First-principles data

Q: What does r2SCAN give for Y3O4Br (Cmcm, no. 63)?
A: The hole mass (along a) is 1.5 m_e, the hole mass (along b) is 2.3 m_e and the hole mass (along c) is 6.4 m_e.

Q: What does r2SCAN give for Mo2Ni3Ir4 (C2/m, no. 12)?
A: The states at the Fermi level per eV per atom of its element (Mo 4d) is 0.67, the states at the Fermi level per eV per atom of its element (Ni 3d) is 1.11 and the states at the Fermi level per eV per atom of its element (Ir 5d) is 0.84.

Task: estimate the r2SCAN result for Mg5Au (P-62m, no. 189).
Answer: calculated band gap 0.00 eV

Q: What does r2SCAN give for Ti4CuO2 (Cmcm, no. 63)?
A: The states at the Fermi level is 0.55 per eV per atom.

Q: What does r2SCAN give for Ba4Ir (I4_1/amd, no. 141)?
A: The site moments (Ir) is 0.04 μB.

Task: estimate the r2SCAN result for Hf6Sb2As (P-62m, no. 189).
Answer: nearest neighbours (Hf–As) 2.67 Å and nearest neighbours (Hf–Sb) 2.89 Å

Task: estimate the r2SCAN+rVV10 result for Ba8Bi4O3 (I4/mmm, no. 139).
Answer: calculated band gap with spin-orbit coupling 0.00 eV

Q: What does r2SCAN+rVV10 give for C22H14Br2F4N6O2Zn (C2, no. 5)?
A: The field gradient Vzz (Zn) is -2.41 ×10²¹ V/m², the field gradient's asymmetry (Zn) is 0.41, the quadrupole coupling size (Zn) is 7.12 MHz, the highest NQR line (Zn) is 2.07 MHz, the field gradient Vzz (O) is -15.4 ×10²¹ V/m² and the field gradient's asymmetry (O) is 0.10.

Q: What does r2SCAN give for TlTc(SO4)2 (R-3, no. 148)?
A: The volume is 14.1 Å³ per atom.

Q: What does r2SCAN+U give for CuZrF6 (I4/mmm)?
A: The volume is 16.2 Å³ per atom.

Q: What does r2SCAN+rVV10 shifted to the HSE06 gap give for Tl2CuI3 (Pnnm, no. 58)?
A: The calculated onset above band gap is 0.68 eV, the onset of direct absorption at 10 per μm is 3.47 eV, the direct absorption at 589 nm is 0.00 per μm and the efficiency of an ideal solar cell 0.5 μm thick by direct absorption is 4.0 %.

Task: estimate the r2SCAN result for Ra4Au3 (C2/m).
Answer: states at the Fermi level 0.57 per eV per atom